Computed values

model SiOCH: methylated a-SiO2, 2.8 Si-CH3 nm⁻², 1.4 OH nm⁻², reaction O-H* + Ru(chd)(CO)3 → O-Ru(CO)3(chd·H)* (Ru(chd)(CO)3 = tricarbonyl(1,3-cyclohexadiene)ruthenium) at a full inhibitor layer of (dimethylamino)trimethylsilane (bound by SiMe3(NMe2) + H* → SiC3H9* + C2H7N; 0.7 per nm²), 1.45 nm² slab cell, gas phase at 10 Pa
functional: transition-state theory on optB88-vdW//r²SCAN+rVV10
remark: not checked against measurements; from a constrained structure, not a true saddle; one patch of a glass that a learned potential made; the slab may have a lower form; with estimated vibrations
log10 of the rate constant of the reaction from the adsorbed state in s⁻¹ (250 °C): -26.2

bond scission in a free Si(SiH3)3 molecule to form Si(SiH3)2 and SiH3
functional: r²SCAN-D4//ωB97X-D3(BJ)
remark: not checked against measurements
bond dissociation energy at 0 K: 2.82 eV